Simulation summary

Q: What does HSE06-D3(BJ)//r2SCAN+rVV10 with a CCSD(T) cluster correction give for the reaction N-H* + SiH3(NiPr2) → N-SiH3* + HNiPr2 (first ligand exchange) on α-cristobalite SiO$_2$(101) functionalized with 4.9 NH$_2$ groups per square nanometer (simulation box cross-sectional area: 1.63 nm2) (remark: r2SCAN+rVV10 missed its lab check on barriers; the surface is metastable, as it has a lower form)?
A: The activation energy E$_a$ measured from the adsorbed state is 1.43 eV, the ΔE‡ relative to separated reactants is 0.74 eV, the reverse activation barrier E$_a$,r with respect to the adsorbed products is 1.40 eV and the overall energy barrier including desorption (largest rise from any state to a subsequent one) is 1.43 eV.

Q: What does PBEsol on r2SCAN geometries give for Co migration by the interstitial mechanism in Nb (Im-3m) (remark: not checked against measurements; activation energies built on it missed their lab check)?
A: The migration barrier in all three dimensions is 0.05 eV.

Task: estimate the harmonic transition-state theory on RPBE//rev-vdW-DF2 result for the reaction Ni(CH2CHCH2)(Cp)* → Ni(cyclo[CCHCHCHCH])(CH2CHCH2)* + H* on Al/Ni-terminated NiAl(110) precovered with 12.8 Al per nm² (0.94 nm² cell).
Answer: log10 of the forward rate constant in s⁻¹ at 200 °C 3.1, log10 of the forward rate constant in s⁻¹ at 300 °C 4.8, log10 of the forward rate constant in s⁻¹ at 400 °C 6.0 and log10 of the reactive sticking coefficient at 300 °C -13.3

Q: What does r2SCAN-D4/SMD//B3LYP-D4 with no outer waters give for the aqueous conversion of [Sb(HPO4)(OH)2(H2O)]⁻ (seesaw, singlet, ligand bound by 1 phosphoryl O, protonated at phosphoryl O) to [Sb(HPO4)(OH)2]⁻ (trigonal pyramidal, singlet, ligand bound by 1 phosphoryl O, protonated at phosphoryl O) (balanced by liquid water; ligand, in any protonation state: phosphate) (remark: not checked against measurements)?
A: The standard Gibbs energy change (ΔG°, 25 °C) is -2.2 kJ/mol.

Q: What does r2SCAN give for an In atom (bonded to 5 O at 2.14 to 2.21 Å) in amorphous 10:1:1 indium-gallium-zinc oxide (non-defective cell, melt-quench realization 4) (remark: such values missed their lab check, which had only other elements; a learned potential made the glass)?
A: The indium-115 quadrupolar coupling C_Q is 180 MHz and the asymmetry parameter η of the electric field gradient tensor is 0.84.

Task: estimate the r2SCAN result for Os substituting for In (Os$_\text{In}$) in bixbyite In$_2$O$_3$ (most stable configuration of each charge state) (remark: the supercell may bias an open shell's anisotropy; not checked against measurements).
Answer: min eig(P$_{ij}$), elastic dipole tensor, q = +1, E$_F$ − E$_{VBM}$ = 0 (positive for expansion) -5.9 eV, middle principal elastic dipole moment at charge +1, Fermi level at VBM (sign convention: positive expands the crystal) -4.9 eV and maximum principal elastic dipole, charge +1, E$_F$ − E$_{VBM}$ = 0 (positive for expansion) -3.7 eV

Q: What does LAK on r2SCAN geometries give for an O atom (bonded to 1 In, 2 Ga and 1 Zn; 3.07 Å from the defect) at interstitial H (charge +1; as a hydroxyl; nearest metals Zn at 2.4 Å, Ga at 2.6 Å, Ga at 2.6 Å, In at 3.1 Å and Zn at 3.2 Å) in low-density a-InGaZnO$_4$ model with ρ = 5.53 g·cm⁻³ (remark: such values missed their lab check; a learned potential made the glass)?
A: The ¹⁷O NMR quadrupolar coupling parameter C_Q is -2.79 MHz.

Q: What does r2SCAN+rVV10//rev-vdW-DF2 give for the reaction C2H5* → CH3* + CH2* on Ni/Si-terminated NiSi(010) (axes b < a < c) (remark: the same calculation in rev-vdW-DF2 missed its lab check)?
A: The E$_a$ from the adsorbed reactant is 2.24 eV.

Task: estimate the transition-state theory on r2SCAN+rVV10 result for a single Ru adatom on Ta(110) with Ir in a quarter of its top layer (remark: not checked against measurements; the added element's arrangement is assumed; the prefactor is assumed, and may be tenfold off).
Answer: site-exchange rate per path with a top-layer atom, 25 °C 0.087 s⁻¹, site-exchange rate per path with a top-layer atom, 100 °C 45 s⁻¹, site-exchange rate per path with a top-layer atom, 250 °C 56000 s⁻¹ and site-exchange rate per path with a top-layer atom, 400 °C 2.9e+06 s⁻¹

Task: estimate the r2SCAN+rVV10 result for one Ar atom in SiOₓ glass (x = 1.75, simulated as Si$_{40}$O$_{70}$) (at one cell's limiting aperture, a ring window of 7 Si and 6 O atoms, centered 2.17 Å from the closest atom of the undeformed glass, nearest contact Ar–O 2.62 Å) (remark: not checked against measurements; the glass is a bond-switching model).
Answer: bottleneck energy of the easiest permeation path through the glass, relative to the permeant in vacuum 1.40 eV, E$_a$ for diffusion (highest transition state on the easiest route through the glass vs. the most stable site) 1.70 eV and ZPE correction to the permeation barrier 0.03 eV

Q: What does LAK on r2SCAN geometries give for an O atom (bonded to 1 Ga and 2 Zn at 1.79 to 1.97 Å) (the higher in coupling of 2 such) in amorphous 1:3:6 indium-gallium-zinc oxide (non-defective cell, melt-quench realization 2) (remark: such values missed their lab check; a learned potential made the glass)?
A: The ¹⁷O NMR quadrupolar coupling parameter C_Q is 4.38 MHz.

Task: estimate the rev-vdW-DF2 result for NbI_ads + H_ads -> Nb_ads + HI_ads on NbSi$_2$(10$\bar{1}$2) (Si-terminated).
Answer: Nb–I distance in the transition state, breaking bond 4.65 Å, d(I–H) at the transition state for the incipient bond 1.67 Å, imaginary frequency of the transition state (magnitude, rigid slab) 13 1/cm, net QTAIM charge on the adsorbate in the transition state 0.57 e and zero-point vibrational energy correction to the forward reaction barrier -0.05 eV